{"compound": "Cu4Ge", "space_group": "I4/m", "system": "interstitial Ni", "method": "r2SCAN meta-GGA", "remark": "with the framework broken", "interstitial nickel binding energy [eV]": -1.83}
{"compound": "Y₃SbO₆", "space_group": "R3̄", "method": "r2SCAN meta-GGA", "heat of formation [eV/atom]": -3.1}
{"compound": "Cu₂WO₄", "space_group": "P1̄", "method": "r2SCAN meta-GGA", "heat of formation [eV/atom]": -1.5}
{"compound": "Sr2Pd2In", "space_group": "C2/c", "method": "r²SCAN+rVV10", "elongation of the Wulff shape": 1.04, "flatness of the minimum-surface-energy crystal shape": 1, "percentage of total facet area from the dominant form in the equilibrium morphology [%]": 18, "Wulff-averaged surface energy [J/m^2]": 0.91, "nanoparticle formation energy (size 5 nm) [eV/atom]": -0.515, "sphericity of the equilibrium crystal shape": 0.96}
{"compound": "ScMg₃₂Rh₃₁Si₃₂", "space_group": "Cm", "system": "ISPIN = 1", "method": "r2SCAN meta-GGA", "heat of formation [eV/atom]": -0.7}
{"compound": "Ca₃Pd₄Ge₄", "space_group": "Immm", "method": "r2SCAN meta-GGA", "ρ [g/cm3]": 6.65, "E_compound − E_competing phases [meV per atom]": 59, "cohesive energy per atom [eV/atom]": 4.21, "DOS(EF) [per eV per atom]": 0.45}
{"compound": "Sr₂₄TaW₇O₄₈", "space_group": "P1̄", "method": "r²SCANh", "atomic volume [Å³ per atom]": 14}
{"compound": "Ag₂GeTe₂S", "space_group": "Cmc2₁", "method": "r2SCAN meta-GGA", "ρ [g/cm3]": 5.70, "E_compound − E_competing phases [meV per atom]": 50, "cohesive energy per atom [eV/atom]": 2.97}